Calculated properties

Task: estimate the r2SCAN result for vacancy-mediated migration of Cd in W (Im-3m, cubic) (substitutional on the W site, paired with V_W).
Answer: QTAIM charge of Cd in the ground-state configuration -0.11 e, local magnetic moment on Cd in the most stable configuration 0 μ_B, defect-induced volume change upon relaxation, lowest-energy state -2.7 Å³ and shortest Cd–W interatomic distance in the most stable configuration 2.74 Å

Q: What does r2SCAN with HSE06 band edges give for substitutional Ti in Ge-I (at the chemical-potential limit giving the lowest formation energy, Δμ(Ti) = -1.34 eV, Δμ(Ge) = 0 eV (elemental references)) (remark: an unsure finite-size correction; the defect may not keep this charge in a larger cell; not checked against measurements)?
A: The energy of formation for net charge -2 with the electron chemical potential at the VBM is 4.38 eV and the energy of formation for net charge -3 with the electron chemical potential at the VBM is 5.77 eV.

Q: What does DD-RSH-CAM give for a Ce substitutional on Mo in 3R-MoS2 (R3m, rhombohedral) (remark: a lower state may be missing; a further charge may be stable; not checked against measurements)?
A: The upper limit of the stable charge-state range is 0.00 e.

Q: What does PBEsol on r2SCAN geometries give for an extra Hf atom in amorphous Ru70Ta30 (relaxed from the largest voids, mean over sites) (remark: the same calculation in r2SCAN missed its lab check; a learned potential made the glass; single hops understate the barrier to diffusion)?
A: The minimum single-hop barrier is 2.14 eV.

Q: What does HSE06 give for a Sb substitutional on Si in sinoite (Si2N2O) (M_tot = 1 μ_B at q = 0, M_tot = 0 μ_B at q = -1)?
A: The generalized coordinate change ΔQ, charge states 0/-1 is 3.25 amu^½ Å and the largest atom displacement on changing charge state, 0/-1 is 0.34 Å.

Task: estimate the r2SCAN on r2SCAN+rVV10 geometries result for the reaction Zr-O + HBr → Zr-Br + H-O of one molecule with one Zr-O bond in Zr2Al2O7 glass (mean of representative bonds, n = 3) (remark: the same calculation in r2SCAN+rVV10 missed its lab check on reaction energies; a learned potential made the glass; the search is unsure in glasses with a metal; at some sites the attacked bond doesn't fully break).
Answer: reaction energy relative to the gas-phase molecule and the pristine glass (negative = exothermic) 3.33 eV

Task: estimate the r2SCAN result for AlAs (F-43m) with C replacing 1.56% of the As atoms (3.4×10²⁰ cm⁻³) (host at its undoped r2SCAN lattice constants, with an ordered array of neutral impurities) (remark: not checked against measurements).
Answer: mean normal strain (εxx + εyy + εzz)/3 on freeing the cell -0.322 %, dopant-induced linear strain normalized to dopant density -9.42 Å³ and theoretical band gap change due to dopant-induced lattice strain alone -0.015 eV

Q: What does r2SCAN+rVV10 give for Br-substituted m-HfO2(-111), initially bare, with 6.9 O per nm² removed and 2 Br added for each (1.31 nm² supercell) (remark: a rebuilt layer, which a real surface needn't reach)?
A: The vacuum level shift relative to the unmodified surface, referenced to the electrostatic potential deep in the slab is 2.05 eV.

Task: estimate the r2SCAN with a full core hole result for an O atom (neighbours Ga at 1.82 Å (which has 4 O), Ga at 1.89 Å (5 O), Ga at 2.00 Å (5 O)) in amorphous oxide of Ga and Zn in the atomic ratio 2:1 (melt-quench model no. 4, without defects, 1 eV smearing, energy calibration from the experimental ZnO peak position) (remark: not checked against measurements; a learned potential made the glass).
Answer: O K-edge XAS peak cross-section (1st of 3 peaks) 1.18 Mb, absolute height of the 2nd of 3 peaks in the oxygen K-edge absorption spectrum 0.70 Mb and O K-edge XANES peak cross-section (peak 3 of 3) 0.40 Mb

Task: estimate the HSE06 result for a Ge dangling bond (backed by three O) with Al in place of the Ge near the interface of GeO2 on Ge(001) (3.6 Å into the amorphous GeO2 from interface 2) (remark: one site in one model; shallow levels aren't counted; includes a wider rearrangement of the stack).
Answer: charge state of lowest formation energy over the whole Ge band gap 0.00 e

Task: estimate the r2SCAN result for an O atom (bonded to 2 In and 2 Zn; 3.13 Å from the defect) at an O vacancy with one H 2.7 Å away (charge -1; as H on metal; the missing O was bonded to 2 In and 2 Zn; the metals nearest to the vacant site are In at 1.7 Å, Zn at 1.9 Å, In at 2.0 Å, Zn at 2.7 Å and Ga at 3.6 Å) in amorphous In-Ga-Zn oxide (In:Ga:Zn = 5:1:6) (remark: not checked against measurements; a learned potential made the glass; it may ionize in a larger cell; metals trap two of the electrons, and in HSE06 such forms are almost never as stable as charge +1; without the cell's charged background, about 0.2 eV higher per unit of positive charge; with the core hole its sign may differ).
Answer: initial-state O 1s core-level binding energy shift relative to the O average in the defect-free film 0.10 eV and defect-induced initial-state shift in the O 1s binding energy of the same atom 0.06 eV

Task: estimate the optB88-vdW//rev-vdW-DF2 result for the dissociation of adsorbed Si3H8 into adsorbed SiH3SiHSiH3 and adsorbed H on the Si-terminated (011) surface of MnP-type RhSi (b < a < c setting) precovered with 8.8 Cl per nm² (supercell area of 1.58 nm²) (remark: the same calculation in rev-vdW-DF2 missed its lab check on clean surfaces' barriers; the barrier may be far too high, as the path may not begin at the reactant's lowest pose; the layer rearranges into a higher form than its reference, and a lower one may exist; the barrier may be too low, as DFT didn't follow the whole path; the clean surface was searched harder than the layer).
Answer: change in apparent activation energy relative to the clean surface, both measured from the gas phase 0.31 eV

Q: What does r2SCAN-D4//ωB97X-D3(BJ) give for the protonolysis reaction In(CH3)3(g) + CH3CH2OH(g) → In(CH3CH2O)(CH3)2(g) + CH4(g)?
A: The ΔHr(T = 298 K) is -80.6 kJ mol⁻¹.

Task: estimate the r2SCAN on r2SCAN+rVV10 geometries result for the reaction Si-C + CH3OH → Si-OCH3 + H-C of one molecule with one Si-C bond in Si40O40N18C10H14 model of amorphous SiOCN with 11 at.% hydrogen (at one 1.91 Å Si–C bond selected for a low transition-state energy, attacked Si coordinated by 1 O and 3 C, leaving C by 4 Si at 106°, 107° and 122° to that bond) (remark: not checked against measurements; the glass is a bond-switching model).
Answer: energy of the molecular precursor state relative to the gas-phase molecule plus the empty glass -0.26 eV

Task: estimate the HSE06 result for an O vacancy near the interface of HfO2/SiO2 on Si(001) (1.8 Å into the amorphous HfO2 from interface 3, the second interface of SiO2 with HfO2, at a site bonded to 3 Hf, Fermi level at the VBM of Si, against O2 molecules) (remark: one site in one model; not checked against measurements).
Answer: E^f (q = +1) 5.44 eV and E^f (q = 0) 6.66 eV

Task: estimate the TASK on r2SCAN geometries result for monoclinic β-Ga2O3 (C2/m) with 1.67% of the Ga atoms replaced by V (6.3×10²⁰ cm⁻³) (periodic neutral impurity centers, 6 O in the first coordination shell, pristine r2SCAN lattice vectors, non-SOC calculation) (remark: not checked against measurements).
Answer: mean energy of the third-lowest minority-spin V d level in the conduction band (above the valence band edge) 7.20 eV, bottom of the third-lowest minority-spin V d level in the conduction band (above the valence band edge) 6.91 eV, top of the third-lowest minority-spin V d level in the conduction band (above the valence band edge) 7.54 eV, filling of the third-lowest minority-spin V d level in the conduction band 0.0 % and share on V of the third-lowest minority-spin V d level in the conduction band 36 %

Task: estimate the r2SCAN ΔSCF on r2SCAN+rVV10 geometries result for a surface F atom (bonded to Zr of the adsorbate; 0.1 Å below the adsorbate-free surface's top heavy atom; one of 2 alike) beside reacted ZrCl4 (split into Cl3F2Zr (with F2 from the slab, on O and Zn) and Cl (on Zn)) on fluorinated w-ZnO(10-10), 11.9 F nm⁻² (adsorbed at a surface density of 0.75 × 10¹⁴ per cm²) (remark: its lab check passed, but had no case like this; the surface is metastable, as it has a lower form; other products may be lower).
Answer: F 1s BE (vs. E_vac of the adsorbate-free surface, one-point calibration to experiment) 691.26 eV

Task: estimate the r2SCAN+rVV10 result for the reaction SiH3* → SiH2* + H* (decomposition of an adsorbed fragment; the group's H moves to a surface Al atom that is three or more bonds from its site, and its Si atom bonds to a surface N atom that is two bonds from its site) at two bonded surface atoms (Al-H and N-SiH3) on otherwise bare AlN(10-10) surface (cell area 1.23 nm²) (remark: this method missed its lab check on barriers).
Answer: activation energy Ea 1.32 eV and activation barrier for the reverse reaction 0.32 eV

Task: estimate the PBE0-D3(BJ)//ωB97X-D3(BJ) result for the gas-phase dissociative ionization e⁻ + CoF(iPr-amd) → CoF + iPr-amd⁺ (rearranged) + 2 e⁻ (iPr-amd: N,N'-diisopropylacetamidinato) (remark: not checked against measurements; a ground state's spin is unsure).
Answer: minimum energy thermochemically required for the reaction at 0 K 9.63 eV

Q: What does r2SCAN give for an In atom (bonded to 5 O and 1 H; to 6 O without the defect; 2.08 Å from the defect) at interstitial H (charge -1; as H on metal; nearest metals Ga at 1.6 Å, In at 2.1 Å, Ga at 3.0 Å, Ga at 3.0 Å and Ga at 3.3 Å) in amorphous oxide of In and Ga in the atomic ratio 1:5 (remark: such values missed their lab check, which had only other elements; a learned potential made the glass; usually not the lowest form at this charge)?
A: The ¹¹⁵In quadrupolar coupling constant C_Q is -207 MHz and the EFG tensor asymmetry is 0.63.

Task: estimate the DD-PBE0 on HSE06 geometries result for F on N's site next to Fe on Ga's site in wurtzite GaN (P63mc) (charge +2, spin 5/2, about Cs symmetry, nucleus: Fe with 3 N at 1.91 to 1.92 Å and 1 F at 2.10 Å, part of the defect and with the most spin) (remark: transition-metal guests' couplings missed their lab check; the orbital term is left out, and may be large).
Answer: isotropic ⁵⁷Fe hyperfine coupling constant A_iso -6.72 MHz and iron-57 axial hyperfine constant (A∥ − A_iso)/2 -0.17 MHz

Task: estimate the HSE06 result for a B antisite on the N site in h-BN (at the measured lattice, charge +1, spin 1/2, about C1 symmetry, nucleus: B with 3 B at 1.69 to 1.83 Å and 1 N at 1.77 Å, part of the defect and with the most spin) (remark: the state is in doubt; in a test radical the isotropic part was over 25% off the all-electron value).
Answer: ¹¹B isotropic HFCC 12.8 MHz and b(¹¹B) (A∥ = a + 2b) 33.4 MHz

Task: estimate the HSE06 on r2SCAN geometries result for an O atom (bonded to 2 In and 2 Zn; 2.53 Å from the defect) at an O vacancy holding one H (charge +1; as H on metal; the missing O was bonded to 4 In and 1 Zn; nearest metals Zn at 2.1 Å, In at 2.3 Å, In at 2.3 Å, In at 2.5 Å and In at 2.7 Å) in amorphous oxide of In and Zn in the atomic ratio 2:1 (remark: such values missed their lab check; a learned potential made the glass; the sign means little, as η is near 1).
Answer: nuclear quadrupole coupling constant C_Q of ¹⁷O -3.76 MHz

Task: estimate the transition-state theory on r2SCAN on r2SCAN+rVV10 geometries result for one He atom in amorphous Hf2Si2O5N2 (remark: not checked against measurements; a learned potential made the glass; uncertain by an order of magnitude or more; a real film may be far more permeable).
Answer: log₁₀[P/(mol m⁻¹ s⁻¹ Pa⁻¹)] for the dilute gas at 25 °C, 5-cell median -29.2, log₁₀[P/(mol m⁻¹ s⁻¹ Pa⁻¹)] for the dilute gas at 200 °C, 5-cell median -23.4, log₁₀[P/(mol m⁻¹ s⁻¹ Pa⁻¹)] for the dilute gas at 400 °C, 5-cell median -20.4 and log₁₀[P/(mol m⁻¹ s⁻¹ Pa⁻¹)] for the dilute gas at 900 °C, 5-cell median -17.4